DFT results

- tetragonal Rb2RuCl4Br2 (100) surface (#139), film thickness 14.2 Å: HSE06 hybrid DFT ionisation energy 7.02 eV
- TlSe-type KInS2 (101) surface, film thickness 12.6 Å: r2SCAN+SOC ionisation energy 4.89 eV
- monoclinic Mo3S3SeTe2 (#8), freestanding sheet, 1 monolayer: HSE06+D3 (remark: doubtful) ionisation energy 5.25 eV
- orthorhombic KAuSe (010) surface (#63), film thickness 16.3 Å: r2SCAN meta-GGA ionisation energy 4.58 eV
- orthorhombic Ca2SnS4 (100) surface (#55), film thickness 17.6 Å: HSE06 hybrid DFT ionisation energy 6.02 eV
- monoclinic ordered PtS1.5Se0.5 (#12), freestanding sheet, 2L: HSEsol ionisation energy 6.29 eV
- AlBN2 (R3m), (11-20) surface, 4.3 Å film: SCAN+rVV10 ionisation energy 5.00 eV
- CsNaPo (P4/nmm), (100) surface, 10.7 Å film: DFT-LDA ionisation energy 3.43 eV
- monoclinic Ba3IrO6 (010) surface (#12), film thickness 6.0 Å: r2SCAN meta-GGA (remark: not the ground state) ionisation energy 3.49 eV
- Pb5SnS6 (P2/m), (110) surface, 3.6 Å film: DFT-LDA ionisation energy 4.18 eV
- tetragonal LiCaAs (001) surface (#129), film thickness 13.7 Å: GGA-PBEsol ionisation energy 2.60 eV
- alpha-CaF2 (311) surface, film thickness 21.2 Å: HISS ionisation energy 9.67 eV [experimental value: CaF2 (Fm-3m): ionisation energy = 11.96 eV (printed as work function, counted from valence band top)]
- rhombohedral CaZnSbH (11-20) surface (#166), film thickness 10.8 Å: optB88-vdW ionisation energy 4.15 eV
- monoclinic Fr2Zn2Te3 (010) surface (#12), film thickness 4.5 Å: r2SCAN+D3(BJ) (remark: doubtful: the cells may differ in a second way, such as a distortion that only some of them made, so their differences needn't come from the stated change) ionisation energy 4.46 eV
- rhombohedral HfZr2S3Se3 (#146), freestanding sheet, 2L: rVV10 (remark: doubtful) ionisation energy 5.97 eV
- orthorhombic SrI2 (010) surface (#61), film thickness 15.2 Å: r2SCAN meta-GGA ionisation energy 6.78 eV